Simulation summary

CdSiO₃ in No. 88 by r²SCAN => mass per unit volume 5.77 g/cm3, signed distance to the hull of all other phases (positive above) 77 meV per atom, energy of cohesion 5.14 eV per atom; vs measured: CdSiO3 (P21/c): density = 5100 kg/m³
ZnCoMn₅N₇ in No. 8 by r²SCAN => compression modulus 234 GPa
Lu6RhN4 in I4/mmm by r²SCAN => mass per unit volume 11.77 g/cm3, signed distance to the hull of all other phases (positive above) 34 meV per atom, energy of cohesion 6.27 eV per atom, density of states at the Fermi level 0.21 per eV per atom
KNbTe₂ in No. 157 by r²SCAN+rVV10 => cell volume per atom 29.2 Å³ per atom